| Formula | Symmetry | System | Functional | Remark | Result |
|---|---|---|---|---|---|
| one Ar atom on free-standing graphene with a 21.8° tilt boundary of pentagons and heptagons | - | - | r2SCAN+rVV10 | r2SCAN+rVV10 missed its lab check on the few such cases measured; bonds of the sheet break open | ΔE$_{TS}$ for permeation (vs. free gas) 15.27 eV; penetration barrier relative to the physisorption minimum 15.38 eV |
| low-density non-crystalline InGaZnO$_4$ (mass density 5.53 g/cm³) | - | O atom (neighbours Ga at 1.83 Å (which has 4 O), Zn at 1.96 Å (4 O), In at 2.06 Å (5 O)), defect-free, quenched sample 4 | DFT (r2SCAN) | not checked against measurements; a learned potential made the glass | O 1s binding energy shift in the initial-state approximation, relative to the O mean in the pristine film -0.26 eV |
| pair of neutral Mg and Br atoms in vacuum | - | lowest electronic state found, classical scattering by the repulsive part of the potential, by centre-of-mass energy | scalar-relativistic ωB97M-V | not checked against measurements; the basis may hold a barely bound electron too tightly | momentum-transport cross section for collisions at 300 eV 1.88 Å²; momentum-transport cross section for collisions at 1000 eV 0.932 Å²; momentum-transport cross section for collisions at 3000 eV 0.423 Å² |
| clean Pt(111) surface | - | HfCl4 adsorbed on a full inhibitor layer of acetylacetone (enol) (bound by Hacac → C5H7O2* + ½ H2; 2.4 per nm²), less one molecule per cell,, 1.67 nm² cell | r2SCAN+rVV10 | - | nearest-neighbor distance from the molecule's Cl to surface Pt 2.43 Å; nearest-neighbor distance from the molecule's Hf to surface Pt 2.61 Å; precursor Hf height above the top non-hydrogen atom of the undisturbed layer -1.0 Å; Bader net charge of the adsorbate -0.02 e |
| cubic AlNi | Pm$\bar{3}$m, No. 221 | Na at the Ni position ($\mathrm{Na_{Ni}}$) | DFT (r2SCAN) | not checked against measurements | defect formation energy of dissolved Na, chemical potentials fixed by bulk Na and bulk Ni 3.39 eV |
| H interstitial near the amorphous SiO$_2$/amorphous InGaZnO$_4$ interface | - | 0.3 Å into the amorphous SiO2 from interface 2, bonded to 1 O at charge +1, bonded to 1 In + 1 Zn at charge -1 | TASK | one site in one model; the H stays a proton, with its electrons on the stack's own atoms; a charge may be bound only by the small cell; its depth differs with its charge; the same calculation in HSE06 missed its lab check | U_eff (q = 0) -1.31 eV |
| Ti at the Mo/TaN coincidence phase boundary, (110) plane of Mo against the N-terminated (0001) plane of WC-type TaN | - | one solute atom per 1.05 nm², matched at 15:14 surface cells, rotated by 0.4°, TaN strained by 1.4% and -0.7% | RPBE | the same calculation in r2SCAN missed its lab check; an idealized interface, with no sites tried inside the TaN; the fracture surfaces are metastable | Rice-Wang change in work of separation per solute atom, solute on the Mo fracture surface (negative if embrittling) 0.77 eV |
| pair of neutral Ar and Cd atoms in vacuum | - | lowest electronic state found, relative to the separate atoms | scalar-relativistic MP2 | not checked against measurements | two-body interaction energy at 2.4 Å separation 1.108 eV; two-body interaction energy at 2.6 Å separation 0.601 eV; two-body interaction energy at 2.8 Å separation 0.315 eV; two-body interaction energy at 3 Å separation 0.152 eV; two-body interaction energy at 3.25 Å separation 0.047 eV; two-body interaction energy at 3.5 Å separation 0.000 eV |
| elementary step *Al(CH3)3Cl + *RuCl3 → *Al(CH3)2Cl + *Ru(CH3)Cl3 on the Ru(0001) surface | - | - | r2SCAN+rVV10//rev-vdW-DF2 | this method puts whole depositions too far uphill; a bond is so stretched that an adsorbate may be little more than its pieces | reaction energy relative to isolated adsorbed species, without coadsorbate interactions -0.12 eV |
| C | Fd-3m | interstitial S, in the lowest form on its migration path | DFT (PBEsol) | the same calculation in r2SCAN missed its lab check | Ω$_{rel}$ at q = 0 16.9 Å3 |
| otherwise H-covered Si(001) with a (2×1) reconstruction | - | reaction SiH3Cl(g) → SiH3* + Cl* (dissociative adsorption; SiH3 goes to the Ge atom and Cl to the Si atom) at neighbouring atoms of two dimers in one row (bare Si and bare Ge), 2.36 nm² cell | rev-vdW-DF2//r2SCAN+rVV10 | not checked against measurements | adsorption energy before reaction (negative if bound) -0.66 eV; energy change on going from the separated reactants to the product -2.33 eV |
| 3-layer MoSe$_2$ slab with the stacking sequence AbA BcB CbC | - | sites lettered from the bottom, anions in capitals | DFT-LDA | not checked against measurements; the LDA lacks long-range dispersion | interlayer binding energy per van der Waals gap 13.32 meV Å⁻² |
| Pca2₁ Hf$_{0.5}$Zr$_{0.5}$O$_2$ with 3.12% Mg on cation sites, compensated by vacancies on 1.56% of O sites | - | (111) film at +3% biaxial strain, one quasi-random Zr16Hf15MgO63 cell, single domain, axis 1 the long one and 3 along the polarization as counted from fluorite | DFT (r2SCAN) | not checked against measurements | e33 piezoelectric coefficient -1.75 C/m²; e31 piezoelectric coefficient -4.08 C/m²; e32 piezoelectric coefficient -2.41 C/m²; e15 piezoelectric coefficient -0.54 C/m²; e24 piezoelectric coefficient 0.72 C/m² |
| bare Si(001)-2×1 in a supercell containing four dimers | - | reaction Ge2H6(g) → GeH3* + GeH3* (dissociative adsorption; the two halves go to facing atoms of two dimer rows) at whichever two nearby dimer atoms give the lowest path (bare Si and bare Si), 1.18 nm² cell | HSE06-D3(BJ)//r2SCAN+rVV10 | not checked against measurements; a state with two lone dangling bonds may have a lower, spin-polarized form; its electronic state is in doubt | energy change on going from the separated reactants to the product -2.38 eV |
| gas-phase dissociation Ge(iPr)Cl3⁺ → Ge(iPr)Cl2⁺ + Cl | - | - | ωB97M-V//ωB97X-D3(BJ) | not checked against measurements | dissociation energy (T = 0 K) 1.72 eV |
| MoCl$_5$ on clean α-MoO$_3$(010) | - | coverage 0.77 per nm², intact | r2SCAN+rVV10 | the gap nearly closes, so it's sensitive to the cell and method | surface deformation energy 0.12 eV; deformation energy of the adsorbate 0.41 eV; interaction energy of adsorbate and substrate frozen in their adsorbed geometries -1.32 eV; nonlocal vdW term of the adsorption energy -0.48 eV; adsorption-induced change in zero-point energy 0.02 eV; highest normal-mode wavenumber of the adsorbate in the harmonic approximation 415 1/cm |
| clean Ir(111) surface | - | butanethiol adsorbed, 1.02 nm² cell, gas at 10 Pa | transition-state theory on rev-vdW-DF2//r2SCAN+rVV10 | this method missed its lab check on desorption | common logarithm of the fraction of sites occupied by the intact molecule at equilibrium at 250 °C, disregarding reactions 0.0 |
| amorphous mixed oxide of indium, gallium and zinc in the atomic proportions 3:1:2 | - | In atom (with a share of the trapped electrons; neighbours O at 2.08, 2.16, 2.17 and 2.57 Å; nearest metal Zn at 3.14 Å; 3.02 Å from the defect) at interstitial H (charge -1; as a hydroxyl; nearest metals Zn at 2.5 Å, Ga at 2.9 Å, In at 2.9 Å, Ga at 2.9 Å and In at 3.0 Å) | DFT (r2SCAN) | not checked against measurements; a learned potential made the glass; it may ionize in a larger cell; metals trap two of the electrons, and in HSE06 such forms are almost never as stable as charge +1; without the cell's charged background, about 0.2 eV higher per unit of positive charge; with the core hole its sign may differ | In 1s binding energy shift in the initial-state approximation, relative to the In mean in the pristine film 0.08 eV; In 1s BE shift (initial state only, same atom, defective minus pristine) 0.03 eV |
| amorphous indium-gallium oxide (2:1 In:Ga) | - | O atom (bonded to 3 In and 1 Ga; to 2 In and 1 Ga without the defect; 2.54 Å from the defect) at an O vacancy holding two H (charge 0; as two H on metals; the missing O was bonded to 3 In and 1 Ga; nearest metals Ga at 1.9 Å, In at 2.2 Å, In at 2.3 Å, In at 2.5 Å and In at 3.4 Å) | HSE06 on r2SCAN geometries | such values missed their lab check; a learned potential made the glass | nuclear quadrupole coupling constant C_Q of ¹⁷O 2.97 MHz |
| acetylacetonate release SiHOC(CH$_3$)(CHC(CH$_3$)(O))* → acac* + SiH* on mixed Co/Si-terminated CoSi(100) | - | acac: acetylacetonate | RPBE//rev-vdW-DF2 | not checked against measurements | reaction energy relative to isolated adsorbed species, without coadsorbate interactions 0.26 eV |
| gas-phase dissociation SiMeF⁺ → SiF⁺ + CH3 | - | - | ωB97M-V//ωB97X-D3(BJ) | not checked against measurements | dissociation energy (T = 0 K) 1.65 eV |
| orthorhombic Si$_2$Ti | Fddd, No. 70 | 1/2[1$\bar{1}$0](001) slip, between atomic planes 2.13 Å apart, axes b < a < c | LDA on r2SCAN geometries | not checked against measurements | γ$_{us}$ (normal and lateral relaxation) 1327 mJ/m² |
| aqueous germanium–germanium bond oxidation in the Ge(GeH$_3$)$_3$–GeH$_3$ cluster model of Ge with HO$_2$⁻ as the oxidant | - | 3 further explicit waters, etchant at 1 mol/L, an alternative to the lowest path found, one-step oxidation | r2SCAN-D4/SMD//B3LYP-D4 | this method missed its lab check; ωB97M-V's barriers for Ge and SiGe are far above those from measured etch rates | largest free energy barrier at 25 °C measured from the reactants or any preceding minimum 76.2 kJ/mol |
| α-quartz O$_2$Si | - | N–S complex ($\mathrm{N_{O}}$–$\mathrm{S_{O}}$), charge +1, C1 symmetry, local vibrational mode: the only one, in a phonon gap | RPBE at r2SCAN's lattice | its lab check passed, but had no case like this | ν$_{harm}$ 924 1/cm |
| gaseous SiH2(nPr) | - | name: dihydrido(propyl)silicon | ωB97M-V without VV10//ωB97X-D3(BJ) | - | total dipole moment 1.01 D |
| monoclinic HfO$_4$Zr | Pc, No. 7 | C–Si complex ($\mathrm{C_{O}}$–$\mathrm{Si_{Hf}}$), an ordered alloy, in its lowest form at each charge | DD-r2SCAN | not checked against measurements | lowest principal value of the defect elastic dipole, q = -2, Fermi energy at the valence-band maximum (expansion positive) 5.7 eV; elastic dipole tensor, middle principal component, q = -2, E$_F$ at VBM, positive if the defect expands the lattice 12.0 eV; largest principal value of the elastic dipole tensor in charge state -2 with the Fermi level at the VBM (positive for lattice expansion) 22.3 eV |
| dissociative ionization of gas-phase TaO$_2$H by electron impact to give TaO$_2$⁺ + H + 2e⁻ | - | - | CCSD(T)//ωB97X-D3(BJ) | not checked against measurements | thermochemical threshold at 0 K 11.58 eV |
| cluster of 2 Ir atoms on the bare MgO(100) surface | - | lowest form found, unreacted with the surface | rev-vdW-DF2 | the same calculation in r2SCAN+rVV10 missed its lab check | energy gain per atom on clustering of isolated adatoms (positive if clustering is favourable) 1.30 eV; energy to remove one atom from the cluster as an isolated adatom 2.59 eV; ΔE per atom relative to bulk metal 4.23 eV; E$_{bind}$ per atom, free-atom reference (positive = stable) 3.48 eV |
| wurtzite AlN with 16.7% Mg and 16.7% Hf on the cation sublattice | - | (0001) film at +2% biaxial strain, one quasi-random Al32Mg8Hf8N48 cell | r2SCAN+rVV10 | not checked against measurements | stiffened longitudinal acoustic velocity along c 7.42 km/s |
| monoclinic HfO$_2$ | P2$_1$/c, No. 14 | S at the O position ($\mathrm{S_{O}}$), threefold O site, neutral, S relaxed off the site, 1e20 defects/cm³ | r2SCAN + T-matrix and Boltzmann transport | this method missed its lab check; the host's anharmonic force constants fit less well than usual | mean phonon-defect scattering rate τ⁻¹ at 1.5 THz from the mass perturbation V$_M$ alone 0.011 ns⁻¹; mean phonon-defect scattering rate τ⁻¹ at 2 THz from the mass perturbation V$_M$ alone 0.034 ns⁻¹; mean phonon-defect scattering rate τ⁻¹ at 3 THz from the mass perturbation V$_M$ alone 0.26 ns⁻¹; mean phonon-defect scattering rate τ⁻¹ at 4 THz from the mass perturbation V$_M$ alone 2.5 ns⁻¹; mean phonon-defect scattering rate τ⁻¹ at 6 THz from the mass perturbation V$_M$ alone 16 ns⁻¹; mean phonon-defect scattering rate τ⁻¹ at 8 THz from the mass perturbation V$_M$ alone 28 ns⁻¹ |
| adsorbed SiH$_2$F$_2$ on Si-terminated NiSi$_2$(111) | - | - | optB88-vdW//rev-vdW-DF2 | the same calculation in rev-vdW-DF2 missed its lab check | surface binding energy of the adsorbate, E$_b$ (negative if bound) -0.28 eV; formation energy taking HF(g), SiH$_4$(g) and H$_2$(g) as reference states -2.86 eV |
| α-N$_4$Si$_3$ | - | Re at the Si position ($\mathrm{Re_{Si}}$), on the 6c site with 4 N neighbours at a mean 1.74 Å | DD-RSH-CAM | spin-orbit coupling matters here, and is left out; less sure for a partly filled d or f shell; a charge may not be stable; the carriers may be the host's own | (3+/2+) thermodynamic transition level above the valence band edge 0.14 eV; (3+/2+) thermodynamic transition level below the conduction band edge 7.11 eV |